DFT results

PET-MAD-S 1.6 (machine-learned potential) predicts that Sc$_4$ZrS (#15) (P = 0.5 GPa) has an atomic volume of 23.1 A^3/atom.
hybrid DFT (HSE06) predicts that TiMo3 (Fm-3m) (at 5 GPa) has an atomic volume of 15.0 A^3/atom.
PBEsol+DMFT predicts that Zr$_4$FePdP$_2$ (#6) has a maximum long-time d-shell magnetic moment in the paramagnetic phase of 0.368 μB, a largest instantaneous d-shell magnetic moment of 1.797 μB and a quasiparticle mass renormalisation of 1.124.
PBEsol+DMFT gives WTiSe$_4$ (#65) a maximum long-time d-shell magnetic moment in the paramagnetic phase of 0.148 μB, a largest instantaneous d-shell magnetic moment of 1.548 μB and a quasiparticle mass renormalisation of 1.056.